First-principles data

The sulfur–hydrogen complex (S_Si–Hᵢ) in silicon-I (in its lowest form at each charge) was studied in HSE06, where its ΔE^f (q = 0, hydrostatic, ΔV/V_0 = -1.5%) equals 34 meV, its ΔE^f (q = 0, hydrostatic, ΔV/V_0 = +1.5%) equals -39 meV and its formation enthalpy change of the defect in charge state 0 with uniaxial loading along [110] to -1% strain, preferred orientation equals -12 meV.
F on O's site next to Lu on Hf's site in monoclinic HfO2 in P21/c (in its lowest form at each charge) was studied in HSE06 (remark: the supercell may bias an open shell's anisotropy; not checked against measurements), where its shift of the defect formation energy on -1.5% hydrostatic volume change, q = +1, Fermi level pinned at the valence band maximum equals 80 meV, its shift of the defect formation energy on +1.5% hydrostatic volume change, q = +1, Fermi level pinned at the valence band maximum equals -105 meV, its formation energy at -2% (001) biaxial strain relative to the unstrained crystal, charge state +1, Fermi level at the valence band maximum equals 117 meV, its formation energy at +2% (001) biaxial strain relative to the unstrained crystal, charge state +1, Fermi level at the valence band maximum equals -185 meV, its formation energy change ΔE_form at the VBM for defect charge +1 (uniaxial stress ∥ [100], -1% strain) equals 13 meV and its formation energy change ΔE_form at the VBM for defect charge +1 (uniaxial stress ∥ [100], +1% strain) equals -22 meV.
Cd on Ga's site next to interstitial H in wurtzite GaN in P63mc (in its lowest form at each charge) was studied in HSE06 (remark: not checked against measurements), where its ΔE^f (q = 0, hydrostatic, ΔV/V_0 = -1.5%) equals 209 meV, its ΔE^f (q = 0, hydrostatic, ΔV/V_0 = +1.5%) equals -204 meV, its formation enthalpy change of the defect in charge state 0 with -2% equibiaxial strain in the (001) plane equals 382 meV, its formation enthalpy change of the defect in charge state 0 with +2% equibiaxial strain in the (001) plane equals -400 meV, its formation enthalpy change of the defect in charge state 0 with uniaxial loading along [100] to -1% strain, preferred orientation equals 52 meV and its formation enthalpy change of the defect in charge state 0 with uniaxial loading along [100] to +1% strain, preferred orientation equals -94 meV.